{"formula": "oxygen on the nitrogen site near the SiO2/Si3N4 interface", "case": "0.4 Å from interface 2 in a-Si3N4, coordinated by 3 Si", "xc": "r2SCAN", "remark": "one site in one model; shallow levels aren't counted", "stable charge state across the a-Si3N4 band gap [e]": 1}